Computed values

crystal	case	method	remark	log10 k_fwd (s⁻¹) at 200 °C	log10 k_fwd (s⁻¹) at 300 °C	log10 k_fwd (s⁻¹) at 400 °C	300 °C reverse rate constant per site at unit coverages, log10(k/s⁻¹)
CH3CH2OH* → CH2CH2OH* + H* on EtCp-precovered Rh(111) (1.9 EtCp/nm²)	slab cell with a surface area of 1.57 nm²	harmonic transition-state theory on optB88-vdW//rev-vdW-DF2	the same calculation in rev-vdW-DF2 missed its lab check on clean surfaces' barriers	4.0	5.3	6.3	6.6